First-principles data

When (110)-twinned MnP-type NiSi with Si replaced by Ti at the twin boundary (1.47 solute atoms/nm²) is calculated with LAK + Landauer transport (remark: the same calculation in r2SCAN missed its lab check on pure metals' clean boundaries; may not be converged), the change in specific resistance relative to the clean grain boundary is 0.3 fΩ m², the AR is 1.49 fΩ m², the mean electron reflection probability is 47.2 % and the Landauer G/A is 0.3165 ×10¹⁵ S/m².